{"formula": "AsIrTa", "sg": "Pnma", "xc": "r2SCAN meta-GGA", "calculated bandgap [eV]": 0.00}
{"formula": "O6Ti3V", "sg": "R-3", "xc": "r2SCAN meta-GGA", "G [GPa]": 86, "Young's modulus of elasticity [GPa]": 228}
{"formula": "Cd15PdTe15(010)", "sg": "Pmn21", "xc": "learned potential, on a structure that it relaxed and DFT didn't", "machine-learning force field (MLFF) adsorption energy ΔE_ads of O at a geometry relaxed only with the MLFF [eV]": 1.91, "machine-learning force field (MLFF) adsorption energy ΔE_ads of S at a geometry relaxed only with the MLFF [eV]": 0.46, "ΔE_O* − ΔE_S* (ML potential, geometry relaxed by the same potential and not by DFT) [eV]": 1.46}
{"formula": "Li2HgZn2SnS6", "sg": "P-4", "xc": "r2SCAN meta-GGA", "ρ [g/cm^3]": 4.18, "atomisation energy per atom [eV/atom]": 3.17}
{"formula": "Zr4TiC5", "sg": "C2/m", "xc": "r2SCAN meta-GGA", "ρ [g/cm^3]": 6.27, "energy relative to the most stable decomposition products [meV atom⁻¹]": 46, "atomisation energy per atom [eV/atom]": 7.50, "DOS at EF [per eV per atom]": 0.13}
{"formula": "Mg2S3TeZn2", "sg": "P-4m2", "case": "copper-for-magnesium substitution (CuMg)", "xc": "the study of a defect (r2SCAN, against HSE06's band edges, with one trapped carrier's self-interaction removed)", "E_form (mid-gap Fermi level, growth conditions favoring the defect) [eV]": 0.43}
{"formula": "As5Gd3O12", "sg": "I-43m", "xc": "r2SCAN meta-GGA", "mean atomic volume [Å3/atom]": 15.0}
{"formula": "ordered In0.5Ga0.5Te", "sg": "R3m", "xc": "HSE06 hybrid DFT", "calculated bandgap [eV]": 0.88}
{"formula": "Se3Y2", "sg": "R-3m", "xc": "r2SCAN+rVV10", "ρ [g/cm^3]": 4.86, "energy relative to the most stable decomposition products [meV atom⁻¹]": 81, "atomisation energy per atom [eV/atom]": 5.47, "lab value": "Se3Y2 (Fddd): density 5.13 g/cm³"}
{"formula": "Ag2CdGeS4(230)", "sg": "Pc", "xc": "r2SCAN+rVV10", "remark": "perhaps lowered by a distortion", "surface energy [J/m²]": 0.47}
{"formula": "CaF2-type NiSi2(111)", "xc": "the study of adsorption in the RPA (on RPBE's orbitals and structures)", "E_top − E_other for CO (RPA, most favorable other site) [eV]": -0.14}
{"formula": "Cu3LaO12Ti4(100)", "sg": "Im-3", "xc": "r2SCAN meta-GGA", "surface energy [J/m²]": 1.16}
{"formula": "Li47TcO23N", "sg": "Pm", "xc": "r2SCAN meta-GGA", "remark": "the magnetic order is undecided", "maximum on-site magnetic moment [μB]": 0.29, "magnetisation μ0M [T]": 0.02}
{"formula": "BaIrSb2", "sg": "Cmcm", "xc": "r2SCAN+rVV10", "bulk modulus K [GPa]": 75}
{"formula": "CdTe", "sg": "Pa-3", "xc": "r2SCAN+rVV10", "hydrogenic donor binding energy [meV]": 4.0, "effective donor Bohr radius aD [Å]": 123.8, "static relative permittivity εr screening a point charge": 14.5}
{"formula": "AuGa16Os6Sc6", "sg": "Fm-3m", "xc": "r2SCAN meta-GGA", "bulk modulus K [GPa]": 132}
{"formula": "ordered PtSb0.5P1.5", "sg": "P21", "xc": "HSE06 hybrid DFT", "calculated lowest direct bandgap [eV]": 1.40, "calculated E_gap with SO coupling [eV]": 0.65}
{"formula": "Y2IrAg", "sg": "Fm-3m", "xc": "r2SCAN meta-GGA", "formation enthalpy [eV/atom]": -0.63}
{"formula": "O14Ru3Sr6", "sg": "P3", "xc": "r2SCAN+rVV10", "maximum on-site magnetic moment [μB]": 1.55, "magnetisation μ0M [T]": 0.00, "FM stabilisation energy against the most favourable competing order [meV per magnetic atom]": -14}
{"formula": "SbSiTe3", "sg": "R-3", "xc": "HSE06+D3", "mean atomic volume [Å3/atom]": 29.8}
{"formula": "Hf2Zn2N", "sg": "P-3m1", "xc": "r2SCAN meta-GGA", "bulk modulus K [GPa]": 135}
{"formula": "As15AuGa15I", "sg": "Cm", "xc": "r2SCANh", "formation enthalpy [eV/atom]": -0.41}
{"formula": "Sr3Cl2F4", "sg": "P4/nmm", "xc": "HSE06 hybrid DFT", "calculated lowest direct bandgap [eV]": 7.47}
{"formula": "CdF6Zn2(110)", "sg": "Pbcn", "xc": "r2SCAN meta-GGA", "surface energy [J/m²]": 0.61}
{"formula": "CsLaO2(10-14)", "sg": "R-3m", "xc": "r2SCAN+rVV10", "surface energy [J/m²]": 0.54}
{"formula": "CoCuLi4Ni2Sn4", "sg": "P21/m", "xc": "r2SCAN meta-GGA", "ρ [g/cm^3]": 6.56, "energy relative to the most stable decomposition products [meV atom⁻¹]": 86, "atomisation energy per atom [eV/atom]": 3.31, "DOS at EF [per eV per atom]": 0.32}
{"formula": "cubic AlLaO3", "sg": "Pm-3m", "xc": "r2SCAN meta-GGA", "G [GPa]": 144, "Young's modulus of elasticity [GPa]": 352}
{"formula": "ZnGaAlTiN4", "sg": "Pc", "xc": "r2SCAN meta-GGA", "mean atomic volume [Å3/atom]": 11.4}
{"formula": "Bi2SSe2", "sg": "Pnma", "xc": "HSE06 hybrid DFT", "calculated lowest direct bandgap [eV]": 1.44, "calculated E_gap with SO coupling [eV]": 0.91}
{"formula": "AlCaNdO6Ti", "sg": "Pc", "case": "copper at an interstitial site (Cu_i)", "xc": "the study of a defect (r2SCAN, against HSE06's band edges)", "E_form (mid-gap Fermi level, growth conditions favoring the defect) [eV]": 3.99, "formation energy of interstitial Cu at mid-gap, referenced to elemental Cu [eV]": 3.99}
{"formula": "CaO6Sb2", "sg": "P63/mcm", "xc": "HSE06 hybrid DFT", "calculated lowest direct bandgap [eV]": 5.05}
{"formula": "CaHfLaO6Sc", "sg": "P21", "xc": "r2SCAN meta-GGA", "bulk modulus K [GPa]": 167}